* monoclinic ReCsCl6 (C2/c, monoclinic): r2SCAN+rVV10 volume 27 Å^3/atom
* orthorhombic PtNi2S4 (Imma, orthorhombic): r2SCAN meta-GGA shortest Ni–S distance 2.20 Å, shortest Pt–S distance 2.38 Å
* hexagonal CrHf6Te2 (P-62m, hexagonal): r2SCAN + SOC Cr orbital moment for magnetization along the c axis -0.088 Bohr magnetons, Cr orbital moment for magnetization along [120] -0.097 Bohr magnetons
* tetragonal RhRuCaGe2 (I-4m2, tetragonal), 99Ru Mössbauer spectroscopy: r2SCAN meta-GGA isomeric shift of ruthenium referred to Ru metal -0.49 mm/s, e²qQ for Ru 0.16 mm/s, electric field gradient V_zz at Ru 2.12 ×10²¹ V/m², asymmetry parameter of the electric field gradient at Ru 0.00
* hexagonal Ce2O2CN2 (P63/mmc, hexagonal): r2SCAN meta-GGA in-plane (ab) electron effective mass 4.5 m_0
* SmZnSn (P63/mmc): r2SCAN meta-GGA avg. Bader vol. (Sm) 20.5 Å3, avg. Bader vol. (Zn) 18.9 Å3, avg. Bader vol. (Sn) 32.5 Å3
* monoclinic Zn2Ca2Sb3 (C2/m, monoclinic): r2SCAN+rVV10 avg. Bader vol. (Ca) 14.8 Å3, avg. Bader vol. (Zn) 17.7 Å3, avg. Bader vol. (Sb) 39.1 Å3
* cubic Zn20Ir2Ce (Fd-3m, cubic): r2SCAN meta-GGA modulus of the Ce atomic spin moment with SO coupling 0.29 Bohr magnetons, total spin magnetization with SOC 0.26 μB per formula unit
* C10H4CuN5O2 (P-1): r2SCAN+rVV10 magnetic moment per atom 0.0 μB/atom
* Y3NiIn5 (P-62m): r2SCAN meta-GGA shear modulus G 47.6 GPa, Young's modulus 118 GPa, Poisson's ratio 0.24, crystal density 7.07 g cm⁻³, B 74.3 GPa, A_U 0.37
* tetragonal Ru2NbMg (P4/mmm, tetragonal): r2SCAN meta-GGA shortest Mg–Ru distance 2.70 Å, shortest Nb–Ru distance 2.70 Å
* tetragonal ZrCs2I2Br4 (I4/mmm, tetragonal): r2SCAN+rVV10 number of 5p electrons per cesium atom in filled states 6.0, occupied Cs 5p band centre relative to the VBM -7.08 eV, number of 4d electrons per zirconium atom in filled states 2.5, number of 5p electrons per iodine atom in filled states 5.4, occupied I 5p band centre relative to the VBM -1.09 eV, number of 4p electrons per bromine atom in filled states 5.5
* La2Y3S4 (C2/m): r2SCAN meta-GGA ratio of absorption cross-section to particle volume for a small sphere suspended in water at wavelengths of 400 to 700 nm 40 μm²/μm³, ratio of absorption cross-section to particle volume for a small sphere suspended in water at wavelengths of 700 to 1350 nm 7.4 μm²/μm³
* quadruple perovskite Mn4Cu3TmO12: r2SCAN+U (remark: 4f levels left out) theoretical band gap 0.0 eV
* Sr2ZrVO6 (Pnma): r2SCAN+U E_form -3.3 eV atom⁻¹
* cubic CuPtRhFe (F-43m, cubic): r2SCAN meta-GGA (remark: metallic, and in good metals electrons carry most of the heat) Pugh's ratio B/G 2.73, v_l 5.02 km/s, shear sound velocity 2.49 km/s, Debye sound velocity v_D 2.79 km/s, Debye temperature 351 K, lower limit of lattice thermal conductivity 0.99 W/(m·K)
* Sc2MgAg3 (P4/mmm): r2SCAN meta-GGA modulus of the magnesium nuclear quadrupole coupling e²Qq/h 1.68 MHz, position of the highest-frequency peak in the magnesium NQR spectrum 0.503 MHz
* WMo3Te6Se2 (P-6m2): r2SCAN+rVV10 E_form -0.4 eV atom⁻¹
* monoclinic C2H10O3S (P21/c, monoclinic): r2SCAN+rVV10 number of 3p electrons per sulfur atom in filled states 2.7, occupied S 3p band centre relative to the VBM -4.14 eV
* monoclinic KGeWO5 (C2/c, monoclinic): r2SCAN+U shifted to the HSE06 gap theoretical excess of the optical onset over the energy gap 0.30 eV, absorption threshold for vertical transitions at α = 10 μm⁻¹ 1.74 eV, ideal solar conversion efficiency of a 0.5 micron thick PV cell without phonon-assisted absorption 22.9 %
* Ca2Ag3ZnSn4 (P-4m2): r2SCAN meta-GGA lightness (L*) 76, CIELAB a* 1, CIELAB yellow-blue coordinate b* -5, CIE 1976 a,b chroma 5
* hexagonal SnBa3N (P63/mmc, hexagonal): r2SCAN+rVV10 Ba 5d partial density of states at the Fermi level per eV per Ba atom 0.28, Sn 5s partial density of states at the Fermi level per eV per Sn atom 0.010, Sn 5p partial density of states at the Fermi level per eV per Sn atom 1.92, N 2p partial density of states at the Fermi level per eV per N atom 0.25
* La3TcO7 (Cmcm): r2SCAN shifted to the HSE06 gap long-wavelength refractive index 2.27, optical dielectric constant 5.13, real part of the complex refractive index at 589 nm 2.12, birefringence in the long-wavelength limit 0.077, birefringence at 589 nm 0.388, absorption threshold for vertical transitions at α = 1 μm⁻¹ 1.72 eV
* orthorhombic CoK2S2 (Ibam, orthorhombic): r2SCAN+rVV10 avg. Bader vol. (K) 21.8 Å3, avg. Bader vol. (Co) 12.3 Å3, avg. Bader vol. (S) 34.8 Å3